DFT results

| Compound | Symmetry | Functional | Remark | Result |
|---|---|---|---|---|
| Ru2Al3 | P-3m1 | hybrid DFT (HSE06) | - | formation energy from the elements -0.6 eV/atom |
| SbF3 (antimony(III) fluoride) | Ama2 | HSE06+D3 | - | calculated lowest direct band-gap energy E_dir 6.098 eV |
| CsScCdCl6 | P312 | DFT (r2SCAN) | - | cell parameter a 6.704 Å; cell parameter along the c axis 7.789 Å; crystal density 2.755 g/cm³; average nearest-neighbor distance 2.628 Å |
| ordered Cd0.75Zn0.25S0.75Se0.25 | P3m1 | DFT (PBEsol) | without LO-TO splitting | ω_max(Γ) 320 cm-1 |